Simulation summary

atomic O adsorbed on amorphous Si3N4 with 4.3 F and 4.3 NH per nm², at an adsorbate coverage of 0.86 per square nanometre by r2SCAN+rVV10 (remark: not checked against measurements; one small patch, and a learned potential made the glass; the surface is metastable, as it has a lower form; a bond of the surface opens) -> adsorption energy (negative if bound) -5.60 eV, ΔE_ads relative to ½ O₂(g) -2.76 eV
PCl₃ precursor or reactant on a fluorinated α-Al₂O₃(0001) surface with 15.3 bridging fluorine atoms per nm², coverage 0.73 × 10¹⁴ cm⁻², molecular state by r2SCAN+rVV10 (remark: not checked against measurements) -> adsorption energy (negative if bound) -0.31 eV
atomic Cl adsorbed on amorphous HfO2 with 6.7 F per nm², coverage 0.84 per nm² by HSE06-D3//r2SCAN+rVV10 (remark: not checked against measurements; one small patch, and a learned potential made the glass; the surface is metastable, as it has a lower form) -> adsorption energy (negative if bound) -1.20 eV, ΔE_ads relative to ½ Cl₂(g) 0.11 eV
InMe3 adsorbed on amorphous SiO2 with 4.1 OH per nm², coverage 0.69 × 10¹⁴ cm⁻², molecular state by ωB97M-V//r2SCAN+rVV10 (remark: the same calculation in r2SCAN+rVV10 missed its lab check; one small patch, and a learned potential made the glass; the surface is metastable, as it has a lower form) -> adsorption energy (negative if bound) -0.85 eV
Si₂H₆ on the bare p(2×2)-reconstructed Si(100) surface with buckled dimers, coverage 0.85 × 10¹⁴ cm⁻², molecular state by ωB97M-V//r2SCAN+rVV10 (remark: the same calculation in r2SCAN+rVV10 missed its lab check; at best metastable, as a reacted form is lower in r2SCAN+rVV10) -> adsorption energy (negative if bound) -0.75 eV
Si₂H₆ adsorbed on Ru(0001) with an Si precoverage of 11.8 nm⁻², slab area 1.02 × 10⁻¹⁴ cm² per cell by rev-vdW-DF2 (remark: this method missed its lab check on clean surfaces; the layer has a lower arrangement that the search missed) -> adsorption energy E_ads (negative = bound) -0.38 eV